Computed values

r²SCAN gives trigonal Cd2Li14O9 (space group P-3) a mean Bader basin volume (Li) of 3.1 Å³, a mean Bader basin volume (Cd) of 17.5 Å³ and a mean Bader basin volume (O) of 18.7 Å³.

r2SCAN+rVV10 shifted to the HSE06 gap predicts that monoclinic C10H10Br2Cl6N2Sn (space group P21/c) has a refractive index at 589 nm (at 9° from c) of 1.79, a refractive index at 589 nm (along b) of 1.85 and a refractive index at 589 nm (nearly perpendicular to the bc plane) of 1.86.

r2SCAN+rVV10 predicts that orthorhombic UBa2Te4 (space group Pbam) has a nearest neighbours (U–Te) of 3.00 Å and a nearest neighbours (Ba–Te) of 3.43 Å.

r²SCAN gives hexagonal ScYB4 (space group P6/mmm) a bulk modulus of 180 GPa.